{"formula": "aqueous-phase oxidation by H2O2 of the Si-H bond in silicon modeled as a Si(SiH3)F2-H cluster", "case": "3 further explicit waters, etchant at 1 mol/L, multistep oxidation", "xc": "LC-ωPBE-D3(BJ)/SMD//B3LYP-D4", "remark": "this method missed its lab check", "Gibbs energy barrier at 25 °C (largest rise from the reactants or any minimum reached first) [kJ/mol]": 116.1, "log10 of the Eyring rate per bond in s⁻¹ (25 °C, 1 mol/L of etchant)": -7.5}
{"formula": "amorphous In-Ga oxide (In:Ga = 1:2)", "case": "Ga atom (bonded to 4 O; 3.80 Å from the defect) at an O vacancy (charge 0; the missing O was bonded to 1 In and 2 Ga; nearest metals Ga at 1.6 Å, Ga at 1.8 Å, In at 2.2 Å, Ga at 3.2 Å and Ga at 3.5 Å)", "xc": "r2SCAN", "remark": "not checked against measurements; a learned potential made the glass; with the core hole its sign may differ", "initial-state Ga 1s binding-energy shift (relative to its element's mean in the defect-free film) [eV]": 0.38, "initial-state Ga 1s binding-energy shift (relative to the same atom without the defect) [eV]": 0.20}
{"formula": "isolated neutral Ne–Zn atom pair", "case": "lowest electronic state found, spin-unrestricted", "xc": "scalar-relativistic Hartree-Fock", "remark": "unlike r2SCAN's", "net number of unpaired spins (0.9 Å apart)": 2}
{"formula": "[CdCl(H2O)5]⁺(aq)", "case": "octahedral, singlet", "xc": "B3LYP-D4/C-PCM with no outer waters", "O-H bond length of the most positive H [Å]": 0.971, "zero-point energy [kJ/mol]": 315.6, "coordination number of Cd": 6}
{"formula": "a-HfO2 surface, no adsorbates", "case": "ligand transfer O* + SiF4 → O-SiF3* + F*, which hands F to a top Hf atom (originally bonded to 5 O), 1.19 nm² cell", "xc": "r2SCAN+rVV10", "remark": "one patch of a glass that a learned potential made", "zero-point correction to the reaction energy (from the separated reactants to the product) [eV]": 0.03}
{"formula": "non-crystalline In-Zn oxide of metal composition In:Zn = 5:1", "case": "O atom (neighbours In at 2.14 Å (which has 6 O), In at 2.20 Å (5 O), In at 2.21 Å (6 O), In at 2.23 Å (6 O); 3.87 Å from the defect) at interstitial H (charge -1; as H on metal; nearest metals In at 1.9 Å, In at 2.0 Å, In at 2.7 Å, In at 2.9 Å and In at 3.4 Å)", "xc": "r2SCAN", "remark": "not checked against measurements; a learned potential made the glass; usually not the lowest form at this charge; includes a lasting rearrangement of the glass; without the cell's charged background, about 0.2 eV higher per unit of positive charge; with the core hole its sign may differ", "initial-state O 1s binding-energy shift (relative to its element's mean in the defect-free film) [eV]": 0.01, "initial-state O 1s binding-energy shift (relative to the same atom without the defect) [eV]": 0.42}
{"formula": "amorphous InGaZnO4 of low density (4.75 g/cm³)", "case": "O vacancy (charge +1; the missing O was bonded to 1 In, 1 Ga and 2 Zn; nearest metals Zn at 2.1 Å, Ga at 2.2 Å, In at 2.4 Å, Zn at 2.9 Å and Zn at 2.9 Å)", "xc": "HSE06 on r2SCAN geometries", "remark": "not checked against measurements; a learned potential made the glass; this form is never the stable one in HSE06", "standard deviation of the whole ESR pattern from In, Ga and H hyperfine splittings [mT]": 718.2, "standard deviation of the whole ESR pattern from In, Ga and H hyperfine splittings (without the nucleus that adds most) [mT]": 5.9, "participation ratio of the spin (as a share of a cell of about 170 atoms)": 0.021}
{"formula": "bare (100) face of TiN", "case": "C atom (bonded to 3 H and C) of intact adsorbed HexSH, coverage 0.86 per nm²", "xc": "RPBE ΔSCF on r2SCAN+rVV10 geometries", "remark": "its lab check passed, but had no case like this; the hole is probably overscreened in this small cell", "core-level C 1s binding energy (from the Fermi level, calibrated to one measured line) [eV]": 286.09}